Relaxed structures from a DFT study of a free-standing (111) film of 5 cation layers cut from cubic (fluorite, Fm-3m) CeO2; with 1 × (3 O replaced by 2 N) on each face per 51 Å² cell

They can include metastable forms, forms that only their symmetry keeps from distorting, and reference structures, such as a clean host or a free molecule. Many lattices were held, and may come from another functional. Learned potentials proposed many of the starting structures, and made any amorphous part.

A film (20 Ce, 4 N and 34 O atoms), relaxed in r2SCAN+rVV10:
58
Lattice="7.6747 0 0 3.8374 6.6465 0 0 0 28.1" pbc="T T F"
O 7.67 0.019 7.013
O 5.768 3.313 7.013
O 9.573 3.314 7.013
Ce 3.833 4.429 7.765
Ce 1.775 1.187 7.883
Ce 5.891 1.188 7.88
Ce 7.67 4.269 7.881
O 3.833 1.985 8.411
O 5.95 5.652 8.412
O 9.392 5.652 8.414
N 7.67 2.215 8.63
N 3.833 4.429 9.937
O 1.895 1.118 10.147
O 5.771 1.12 10.143
O 7.669 4.408 10.143
Ce 3.834 2.228 10.9
Ce 5.741 5.531 10.9
Ce 9.6 5.532 10.89
Ce 7.669 2.216 10.979
O 1.942 3.343 11.707
O 5.724 3.339 11.71
O 3.829 6.612 11.706
O 7.674 6.643 11.671
O 3.831 2.207 13.264
O 7.672 2.214 13.274
O 5.758 5.544 13.264
O 9.583 5.542 13.266
Ce 7.678 6.642 14.034
Ce 5.744 3.327 14.066
Ce 9.597 3.336 14.05
Ce 11.5 6.632 14.05
O 1.913 1.109 14.827
O 5.754 1.116 14.837
O 3.839 4.427 14.835
O 7.664 4.424 14.837
O 5.748 3.325 16.43
O 9.593 3.357 16.394
O 7.699 6.63 16.39
O 11.48 6.626 16.394
Ce 1.916 1.107 17.122
Ce 5.751 1.095 17.201
Ce 3.823 4.437 17.211
Ce 7.681 4.438 17.201
O 3.815 2.203 17.957
O 7.69 2.204 17.953
O 5.753 5.561 17.957
N 9.589 5.539 18.164
N 1.916 1.108 19.47
O 5.753 1.337 19.689
O 4.031 4.317 19.687
O 7.473 4.316 19.688
Ce 3.695 2.135 20.22
Ce 7.811 2.135 20.217
Ce 5.753 5.7 20.22
Ce 9.589 5.539 20.334
O 0.014 0.009 21.087
O 3.818 0.009 21.087
O 1.916 3.304 21.087

A film (20 Ce, 4 N and 34 O atoms), relaxed in r2SCAN+rVV10:
58
Lattice="7.6747 0 0 3.8374 6.6465 0 0 0 28.2" pbc="T T F"
O 5.754 3.343 6.993
O 3.851 6.64 6.995
O 7.656 6.639 6.993
Ce 5.753 1.109 7.746
Ce 1.917 0.948 7.862
Ce 3.974 4.513 7.864
Ce 7.532 4.514 7.86
O 3.637 2.332 8.391
O 7.868 2.331 8.397
O 9.591 5.31 8.391
N 5.753 5.54 8.609
N 5.751 1.109 9.917
O 1.918 1.087 10.122
O 3.853 4.444 10.131
O 7.654 4.447 10.122
Ce 3.846 2.21 10.882
Ce 7.66 2.212 10.867
Ce 9.589 5.554 10.881
Ce 5.755 5.54 10.96
O 3.861 0.019 11.692
O 7.646 0.029 11.686
O 5.762 3.289 11.687
O 9.581 3.318 11.651
O 3.831 2.225 13.239
O 9.592 5.533 13.232
O 7.675 2.223 13.262
O 5.752 5.537 13.25
Ce 3.84 0.008 14.041
Ce 7.664 0.021 14.027
Ce 5.765 3.31 14.04
Ce 9.58 3.319 14.011
O 1.945 1.092 14.817
O 5.725 1.088 14.822
O 3.831 4.438 14.786
O 7.675 4.473 14.826
O 9.56 3.301 16.349
O 7.675 0.044 16.351
O 5.781 3.305 16.362
O 3.827 0.012 16.513
Ce 3.814 4.444 17.041
Ce 1.912 1.115 17.213
Ce 5.758 1.083 17.218
Ce 7.7 4.443 17.208
O 7.669 2.221 18.007
O 3.832 2.39 18.083
O 5.606 5.46 18.077
N 9.722 5.466 18.089
N 1.907 1.116 19.542
O 5.737 1.138 19.557
O 7.64 4.434 19.554
Ce 7.73 2.186 20.208
Ce 5.801 5.626 20.35
Ce 9.476 5.607 20.334
Ce 3.784 2.134 20.354
O 5.419 3.519 20.909
O 2.037 3.429 20.956
O 3.806 6.488 20.953
O 3.826 0.006 21.207

A film (20 Ce, 4 N and 34 O atoms), relaxed in r2SCAN+rVV10:
58
Lattice="7.6747 0 0 3.8374 6.6465 0 0 0 28.4" pbc="T T F"
O 5.765 3.312 6.996
O 9.564 3.566 7.315
O 7.84 6.546 7.258
O 11.268 6.535 7.321
Ce 5.728 1.214 7.872
Ce 3.923 4.374 7.883
Ce 7.564 4.393 7.864
Ce 1.963 1.083 8.033
N 3.853 2.205 8.718
O 7.646 2.227 8.733
N 5.767 5.523 8.713
O 5.774 0.904 10.169
O 3.667 4.523 10.178
O 7.861 4.513 10.154
O 1.9 1.116 10.26
Ce 3.835 2.209 11
Ce 7.68 2.21 11.032
Ce 5.758 5.536 10.982
Ce 9.593 5.532 11.209
O 5.775 3.318 11.693
O 0.024 0.014 11.883
O 1.903 3.294 11.89
O 7.65 6.644 11.874
O 3.868 2.23 13.399
O 7.644 2.227 13.401
O 5.755 5.499 13.423
O 9.594 5.534 13.448
Ce 1.918 3.305 14.218
Ce 5.756 3.331 14.183
Ce 3.866 6.641 14.2
Ce 7.646 6.641 14.2
O 1.917 1.136 14.977
O 5.757 1.101 14.953
O 3.807 4.409 15
O 7.705 4.405 15.002
O 5.741 3.341 16.51
O 3.862 6.622 16.518
O 7.65 6.639 16.526
O 1.938 3.317 16.707
Ce 5.756 1.104 17.192
Ce 1.921 1.1 17.418
Ce 3.843 4.426 17.368
Ce 7.673 4.426 17.401
O 5.738 5.52 18.141
O 4.025 2.123 18.247
O 7.505 2.113 18.222
O 9.611 5.732 18.231
N 1.93 1.112 19.688
O 3.809 4.41 19.667
N 7.69 4.43 19.682
Ce 5.801 5.554 20.367
Ce 3.727 2.243 20.536
Ce 7.76 2.262 20.517
Ce 9.565 5.422 20.529
O 4.002 0.09 21.142
O 7.43 0.102 21.08
O 5.727 3.071 21.085
O 1.928 3.325 21.404

A film (20 Ce, 4 N and 34 O atoms), relaxed in r2SCAN+rVV10:
58
Lattice="7.6747 0 0 3.8374 6.6465 0 0 0 28.4" pbc="T T F"
O 9.593 3.329 6.994
O 5.794 3.593 7.32
O 4.084 6.553 7.319
O 7.519 6.562 7.258
Ce 1.955 1.231 7.865
Ce 3.759 4.392 7.884
Ce 7.795 4.41 7.865
Ce 5.721 1.093 8.039
N 3.831 2.222 8.717
O 7.71 2.242 8.733
N 9.591 5.539 8.718
O 1.91 0.915 10.156
O 4.014 4.538 10.18
O 7.499 4.528 10.157
O 5.783 1.129 10.269
Ce 3.845 2.224 10.998
Ce 7.681 2.224 11.031
Ce 9.6 5.549 10.998
Ce 5.765 5.549 11.196
O 9.583 3.322 11.696
O 3.852 0.014 11.874
O 7.677 0.03 11.883
O 5.779 3.317 11.883
O 3.816 2.245 13.399
O 7.712 2.242 13.401
O 9.604 5.513 13.398
O 5.764 5.548 13.463
Ce 0.009 0.009 14.2
Ce 3.846 0.01 14.2
Ce 1.927 3.333 14.2
Ce 5.764 3.333 14.2
O 5.765 1.118 14.936
O 1.925 1.153 15.002
O 3.818 4.424 14.999
O 7.713 4.421 15.002
O 3.839 0.006 16.526
O 5.75 3.348 16.517
O 3.852 6.635 16.517
O 1.947 3.344 16.704
Ce 5.764 1.117 17.204
Ce 1.929 1.117 17.402
Ce 3.848 4.442 17.37
Ce 7.684 4.442 17.402
O 5.746 5.537 18.131
O 4.03 2.138 18.244
O 7.516 2.128 18.219
O 9.619 5.751 18.244
N 1.938 1.127 19.682
O 3.818 4.424 19.667
N 7.697 4.445 19.682
Ce 5.808 5.573 20.361
Ce 3.734 2.256 20.535
Ce 7.77 2.274 20.516
Ce 9.573 5.435 20.535
O 4.007 0.102 21.143
O 7.443 0.114 21.08
O 5.735 3.073 21.08
O 1.935 3.337 21.406

A film (20 Ce, 4 N and 34 O atoms), relaxed in r2SCAN+rVV10:
58
Lattice="7.6747 0 0 3.8374 6.6465 0 0 0 28.3" pbc="T T F"
O 7.68 6.642 7.015
O 7.643 0.261 7.341
O 5.91 3.232 7.274
O 9.35 3.218 7.34
Ce 2.002 1.058 7.907
Ce 5.641 1.077 7.886
Ce 7.642 4.544 7.886
Ce 3.879 4.405 8.054
N 3.846 2.204 8.737
N 5.768 5.534 8.736
O 9.562 5.555 8.75
O 1.749 1.204 10.207
O 5.939 1.194 10.177
O 7.689 4.226 10.177
O 3.816 4.441 10.28
Ce 3.836 2.217 11.017
Ce 5.752 5.536 11.017
Ce 9.595 5.536 11.042
Ce 7.672 2.215 11.23
O 7.695 6.632 11.713
O 5.738 3.331 11.895
O 9.605 3.355 11.906
O 11.489 6.617 11.906
O 3.827 2.176 13.422
O 5.783 5.564 13.422
O 9.561 5.555 13.438
O 7.679 2.211 13.472
Ce 1.931 3.34 14.228
Ce 5.737 3.332 14.225
Ce 3.827 6.624 14.228
Ce 7.677 6.643 14.206
O 1.913 1.108 15.011
O 5.754 1.122 15.009
O 3.845 4.424 14.989
O 7.659 4.422 15.009
O 5.75 3.324 16.589
O 9.593 3.378 16.58
O 7.717 6.62 16.551
O 11.462 6.616 16.58
Ce 1.916 1.107 17.295
Ce 5.752 1.118 17.357
Ce 3.844 4.425 17.418
Ce 7.662 4.425 17.358
O 3.828 2.185 18.097
O 7.68 2.21 18.086
O 5.775 5.558 18.097
O 9.56 5.556 18.298
N 1.899 1.117 19.624
O 5.772 1.307 19.795
O 7.508 4.313 19.795
N 3.962 4.356 19.81
Ce 7.804 2.138 20.384
Ce 3.7 2.151 20.379
Ce 5.741 5.686 20.38
Ce 9.637 5.511 20.531
O 7.685 6.638 21.225
O 7.669 0.029 21.285
O 9.563 3.31 21.285
